First-principles data

HSE06 ΔSCF on r2SCAN+rVV10 geometries gives an N atom (in C8H24N4Ta; bonded to 2 C and Ta; accepting an H bond from O; one of 4 alike) of the adsorbed product of the step O-H* + Ta(NMe2)5 → O-Ta(NMe2)4* + HNMe2 on α-cristobalite SiO2(101) with 4.9 single silanols per nm² (coverage 0.61 per nm²) (remark: not checked against measurements; the product may have lower forms) a core-level N 1s binding-energy shift (relative to N bonded to 2 C and Ta in gaseous Ta(NMe2)5, the mean over its unlike such atoms) of 0.69 eV.